Compound, System, Method, Remark, Result
bare AlN(10-10), "band of the antisymmetric C-H stretch of CH3 bonded to N (4 modes per cell) at the reacting site after the step SiMe3(NMe2) → SiMe3* + NMe2*, 0.9 nm² cell", r2SCAN+rVV10, not checked against measurements; the product may have lower forms, "infrared intensity (per cell, field normal to the surface) 94 km/mol"
(0001) face of beta-Si₃N₄ carrying 6.0 NH₂ sites and 6.0 NH sites per nm², "band of the Si-N stretch of NH2 bonded to Si (mixed with the motion of the slab's own bonds; one mode per cell) at the reacting site before the step N-H* + SiMe3Cl → N-SiMe2Cl* + CH4, simulation cell of 1.5 nm²", PBEsol, not checked against measurements, "infrared intensity (per cell, field normal to the surface) 9.3 km/mol"
"hydroxylated α-cristobalite SiO₂(101) (single silanols, 4.9 OH/nm²)", "band of the O-H stretch of OH bonded to Si (3 modes per cell) at the reacting site before the step O-H* + Si(nPr)(OMe)3 → O-Si(nPr)(OMe)2* + MeOH, simulation cell of 1.6 nm²", PBEsol, "not checked against measurements; rough, from few k-points", "infrared intensity (per cell, summed over both in-plane directions) 1200 km/mol"
Si₀.₅Ge₀.₅(100)-(2×1):H (one H bonded to each dimer atom), "band of the rock of CH3 bonded to N (the 2nd highest in wavenumber of 3 such; 3 modes per cell) at the reacting site after the step Si-H* + Hf(NMe2)4 → Si-Hf(NMe2)3* + HNMe2, simulation cell of 1.2 nm²", rev-vdW-DF2, not checked against measurements; one random arrangement of the alloy; the product may have lower forms, "infrared intensity (per cell, field normal to the surface) 5.7 km/mol"
amorphous HfO₂ surface carrying 6.7 × 10¹⁴ OH/cm², "band of the bend of OH bonded to Hf (mixed with the bend of OH bonded to two Hf; the lower in wavenumber of 2 such; one mode per cell), simulation cell of 1.2 nm²", PBEsol, "not checked against measurements; one small patch, and a learned potential made the glass", "infrared intensity (per cell, field normal to the surface) 8.9 km/mol"
hydrogen-covered 2×1 silicon (001) surface, "band of the wag of GeH2 bonded to two Si (mixed with the twist of GeH2 bonded to two Si; one mode per cell) at the reacting site before the step H* + H* → H2(g) (with both atoms from the first of two neighbouring top atoms that aren't dimerised (SiH-H and GeH-H); each site atom also has an outer H), simulation cell of 2.4 nm²", rev-vdW-DF2, not checked against measurements, "infrared intensity (per cell, field normal to the surface) 0.0 km/mol"
clean Ru(0001) surface, "band of the antisymmetric deformation of CH3 bonded to N (mixed with the umbrella of CH3 bonded to N; the higher in wavenumber of 2 such; 15 modes per cell) at the reacting site after the step Hf(NMe2)4 → Hf(NMe2)3* + NMe2*, simulation cell of 1.0 nm²", r2SCAN+rVV10, not checked against measurements; the product may have lower forms, "infrared intensity (per cell, field normal to the surface) 4.8 km/mol"
dimerized Ge(100)-(2×1) slab with one Ge–OH and one Ge–H bond per dimer (all Ge–OH on the same side of the row), "band of the O-H stretch of weakly hydrogen-bonded OH bonded to Ge (2 modes per cell) at the reacting site after the step O-H* + SiMe3(NMe2) → O-SiMe3* + HNMe2, simulation cell of 1.3 nm²", PBEsol, "not checked against measurements; the product may have lower forms; rough, from few k-points", "infrared intensity (per cell, summed over both in-plane directions) 1600 km/mol"
GaN(10-10) with 1 ML OH atop surface Ga and 1 ML H atop surface N (one per site), "band of the Ga-O stretch of OH bonded to Ga (mixed with the antisymmetric Ga-N stretch of NH bonded to three Ga; skeletal bend at NH bonded to three Ga; 6 modes per cell), simulation cell of 1.0 nm²", rev-vdW-DF2, not checked against measurements, "infrared intensity (per cell, field normal to the surface) 110 km/mol"
surface-hydroxylated α-Al₂O₃(0001) with bridge-bonded OH at an areal density of 15.3 nm⁻², "band of the O-H stretch of OH bonded to two Al (the lower in wavenumber of 2 such; 2 modes per cell) at the reacting site before the step O-H* + Hf(OMe)4 → O-Hf(OMe)3* + MeOH, simulation cell of 1.4 nm²", PBEsol, not checked against measurements, "infrared intensity (per cell, field normal to the surface) 14 km/mol"
"hydroxylated tetragonal SrTiO3(001), SrO-ended, with 3.3 OH that bridge two Sr and 3.3 lattice OH per nm²", "band of the bend of OH bonded to two Sr and Ti (the lower in wavenumber of 2 such; 4 modes per cell), simulation cell of 1.2 nm²", r2SCAN+rVV10, not checked against measurements; the real surface's full reconstruction is left out, "infrared intensity (per cell, field normal to the surface) 0.0 km/mol"